SrFe2Si2 [I4/mmm] (no spin) was studied in r²SCAN, where its enthalpy of formation equals -0.18 eV per atom.
Al1 As1 H6 O6 [#146] was studied in r2SCAN+rVV10, where its mean atomic volume equals 7.7 Å³ per atom.